Within BEEF-vdW, Nb2Co4Pt3 (space group P-3m1) (remark: doubtful: it includes the strain energy of another functional's geometry) is found to have a formation energy from the elements of -0.15 eV atom⁻¹. Within LDA, Al3As2InSb2 (space group R3m, #160) (remark: doubtful: it includes the strain energy of another functional's geometry) is found to have a formation energy from the elements of -0.20 eV atom⁻¹. Al3Co4Nb2 (space group P-3m1, #164) was studied in HSE (remark: doubtful: it includes the strain energy of another functional's geometry), where its formation energy from the elements equals -0.41 eV atom⁻¹. C34H54S2 (space group P-1, #2) was studied in rVV10, where its formation energy from the elements equals -0.19 eV atom⁻¹.